Simulation summary

regular Si-N bond near the interface of nitrided SiO₂ on the Si(001) surface, 0.0 Å into the amorphous SiO2 from interface 2, total charge 0, reaction: Si-N + H2 → Si-H + H-N; r2SCAN+rVV10 + transition-state theory with a kT/h prefactor (remark: one path at one site in one model; not checked against measurements); order of magnitude, log10(k/s⁻¹), of the forward rate with zero-point vibrational energy correction at 125 °C: -8.6; order of magnitude, log10(k/s⁻¹), of the forward rate with zero-point vibrational energy correction at 400 °C: 0.4; log10 of the ZPE-corrected reverse rate constant in s⁻¹ at 125 °C: 0.8; log10 of the ZPE-corrected reverse rate constant in s⁻¹ at 400 °C: 6.0
a regular Si-O bond near the interface of SiO2 on Si0.5Ge0.5(001) strained to Si, 0.8 Å into the amorphous SiO2 from interface 1, total charge 0, reaction: Si-O + HF → Si-F + H-O; HSE06 + transition-state theory with a kT/h prefactor (remark: one path at one site in one model; an end point may not be fully relaxed; not checked against measurements); order of magnitude, log10(k/s⁻¹), of the forward rate with zero-point vibrational energy correction at 125 °C: -7.6; order of magnitude, log10(k/s⁻¹), of the forward rate with zero-point vibrational energy correction at 400 °C: 1.0; log10 of the ZPE-corrected reverse rate constant in s⁻¹ at 125 °C: 9.1; log10 of the ZPE-corrected reverse rate constant in s⁻¹ at 400 °C: 10.9